Compound & Case & Method & Remark & avg. bond length (stretching bonds) [Å] \\
\hline
hydroxylated (101) face of α-cristobalite SiO2 with 4.9 OH nm⁻² present as single silanols & band of the C-H stretch of CH2 bonded to two C (the higher in wavenumber of 2 such; one mode per cell) at the reacting site after the step Ru(chd)(CO)3 → Ru(chd)(CO)2* + CO (chd = 1,3-cyclohexadiene), computational cell 1.6 nm² in area & rev-vdW-DF2 & the product may have lower forms & 1.103 \\